When Cd_B at the As core of the 30° Shockley partial dislocation in BAs (boron arsenide) (F$\bar{4}$3m, cubic) (Burgers vector 1/6⟨112⟩, line along ⟨110⟩, glide plane (111), core structure: glide set, with its core atoms paired along the line, one defect per 13.5 Å of line) is calculated with DFT-r2SCAN, the nearest-neighbour distance of Cd in the bulk, charge state -1 is 2.39 Å and the Lowdin charge of Cd, bulk defect in charge state -1 is 1.34 e.